RPBE run on Cu atom occupying one Sc site at a Σ11 (113)/[1-10] symmetric tilt grain boundary in Cu3Au-type Al3Sc, one solute atom per 1.11 nm² (remark: not checked against measurements) finished: segregation energy from a substitutional site in bulk Al3Sc (negative if bound) (most stable site) = -0.92 eV